Calculated properties

According to one-shot HSE06 on r2SCAN+rVV10 orbitals and geometries, a freestanding (100)-oriented antipolar Pbca ZrO2 thin film with a thickness of 6 cation layers (planes indexed using lattice constants 10.1, 5.3, 5.1 Å, after adsorption of 1 HF on each face of the 27 Å² cell) (remark: not checked against measurements; sensitive to the arrangement of H; the k-mesh can miss a band edge) has an ionization energy averaged over both surfaces of 8.96 eV, a mean of the top- and bottom-surface EAs of 3.42 eV and a calculated bandgap energy (counting any surface states) of 5.55 eV.